Simulation summary

r²SCAN run on monoclinic La8Ru2Ir3 in C2/m, No. 12 finished: lanthanum 5d density of states at the Fermi energy per eV per lanthanum atom = 0.52, lanthanum 4f density of states at the Fermi energy per eV per lanthanum atom = 0.044, ruthenium 4d density of states at the Fermi energy per eV per ruthenium atom = 0.23, iridium 5d density of states at the Fermi energy per eV per iridium atom = 0.10
r²SCAN run on tetragonal Ti5IrZn4 in P4/mmm, No. 123 finished: titanium 3d density of states at the Fermi energy per eV per titanium atom = 0.87, iridium 5d density of states at the Fermi energy per eV per iridium atom = 0.79, zinc 3d density of states at the Fermi energy per eV per zinc atom = 0.012
r²SCAN run on Pd15AuIn4 in P4/mmm finished: palladium 4d density of states at the Fermi energy per eV per palladium atom = 0.75, gold 5d density of states at the Fermi energy per eV per gold atom = 0.12, indium 5s density of states at the Fermi energy per eV per indium atom = 0.14, indium 5p density of states at the Fermi energy per eV per indium atom = 0.13
r²SCAN run on CoPa2ZrS5 in Cmc21 finished: cobalt 3d density of states at the Fermi energy per eV per cobalt atom = 0.32, protactinium 6d density of states at the Fermi energy per eV per protactinium atom = 0.23, protactinium 5f density of states at the Fermi energy per eV per protactinium atom = 1.02, zirconium 4d density of states at the Fermi energy per eV per zirconium atom = 0.40, sulfur 3p density of states at the Fermi energy per eV per sulfur atom = 0.030
r²SCAN run on orthorhombic BaRh5Sb3 in Cmcm, No. 63 finished: barium 5d density of states at the Fermi energy per eV per barium atom = 0.24, rhodium 4d density of states at the Fermi energy per eV per rhodium atom = 0.59, antimony 5s density of states at the Fermi energy per eV per antimony atom = 0.024, antimony 5p density of states at the Fermi energy per eV per antimony atom = 0.29
r²SCAN run on cubic MgZrRhIr in F-43m, No. 216 finished: zirconium 4d density of states at the Fermi energy per eV per zirconium atom = 0.17, rhodium 4d density of states at the Fermi energy per eV per rhodium atom = 0.22, iridium 5d density of states at the Fermi energy per eV per iridium atom = 0.10
r²SCAN run on monoclinic Y4TeSe2S in P2/m, No. 10 finished: yttrium 4d density of states at the Fermi energy per eV per yttrium atom = 0.58, tellurium 5s density of states at the Fermi energy per eV per tellurium atom = 0.005, tellurium 5p density of states at the Fermi energy per eV per tellurium atom = 0.058, selenium 4p density of states at the Fermi energy per eV per selenium atom = 0.052, sulfur 3p density of states at the Fermi energy per eV per sulfur atom = 0.037
r2SCAN+rVV10 run on La2InTe in Pmmm finished: lanthanum 5d density of states at the Fermi energy per eV per lanthanum atom = 0.73, lanthanum 4f density of states at the Fermi energy per eV per lanthanum atom = 0.085, indium 5s density of states at the Fermi energy per eV per indium atom = 0.010, indium 5p density of states at the Fermi energy per eV per indium atom = 0.97, tellurium 5s density of states at the Fermi energy per eV per tellurium atom = 0.002, tellurium 5p density of states at the Fermi energy per eV per tellurium atom = 0.052